Computed values

DFT-PBEsol gives O diffusion along the symmetrical [1-10] tilt boundary (Σ = 3, (112) boundary plane) in face-centred cubic Ir (remark: the same calculation in r2SCAN missed its lab check) an energy of the substitutional O above the most stable state of O there of 0.21 eV and an energy of the interstitial O above the most stable state of O there of 0.00 eV.
DFT-PBEsol gives intergranular diffusion of oxygen along the Σ5(310)[001] symmetrical tilt boundary of bcc niobium (remark: the same calculation in r2SCAN missed its lab check) an energy of the substitutional O above the most stable state of O there of 1.25 eV and an energy of the interstitial O above the most stable state of O there of 0.00 eV.
RPBE predicts that diffusion of O along the Rh(111)–β-Si3N4(0001) coincidence boundary (coincidence-site match of 25:3 surface cells, θ = 30°, Si3N4 strain 2%, 2%) (remark: the same calculation in r2SCAN missed its lab check; an idealized interface) has an energy of the substitutional O above the most stable state of O there of 0.00 eV.
RPBE predicts that O diffusion along the coincidence interface of Cu(111) with O-terminated α-quartz SiO2(0001) (coincidence-site match of 4:1 surface cells, θ = 0°, SiO2 strain 2.8%, 2.8%) (remark: the same calculation in r2SCAN missed its lab check; an idealized interface) has an energy of the substitutional O above the most stable state of O there of 0.13 eV and an energy of the interstitial O above the most stable state of O there of 0.00 eV.